* wolframite-type ScTaO4 in P2/c: optB88-vdW theoretical bandgap 4.15 eV
* Sc3Au2Sn3 intermetallic in P-62m, using the Sc3Ir2Sn3 cell parameters: hybrid DFT (HSE06) density of states within about 0.2 eV of the Fermi energy 0.441 states/eV per atom